| formula | space group | system | theory | electron affinity (EA) [eV] |
|---|---|---|---|---|
| diamond-cubic germanium (111) surface | Fd-3m | H-terminated 10.0 Å slab | DFT-PBEsol | 4.20 |